Calculated properties

AgNiS2 (P63/mmc, hexagonal) (+2.25% isotropic strain within the (0001) plane) was studied in PET-OMat-S (machine-learned potential), where its strain energy equals 6.032 meV/atom and its average in-plane stress (σ_xx + σ_yy)/2 (tensile > 0) equals 2.313 GPa.